Calculated properties

crystal & case & functional & remark & E_onset (O K-edge, σ = 0.25 Mb) [eV] & O K-edge XAS centroid (528–548 eV) [eV] & energy position of peak 1 of 3 in the O K-edge X-ray absorption near-edge structure [eV] & O K-edge XAS peak position (peak 2 of 3) [eV] & O K-edge XANES peak position (peak 3 of 3) [eV] \\
\hline
melt-quenched amorphous InGaZnO4 (quench rate 270 K/ps) & O atom (neighbours Zn at 1.84 Å (which has 3 O), In at 2.09 Å (6 O), In at 2.11 Å (6 O); 3.0 Å from the defect) at an O vacancy (charge 0; the missing O was bonded to 1 In, 1 Ga and 2 Zn; nearest metals Ga at 1.7 Å, In at 1.8 Å, Zn at 2.5 Å, Zn at 2.6 Å and Ga at 3.4 Å), 1 eV broadening applied, energy calibrant: measured ZnO peak & r²SCAN with half a core hole & such values missed their lab check; a learned potential made the glass & 531.37 & 538.55 & 533.4 & 536.2 & 540.5 \\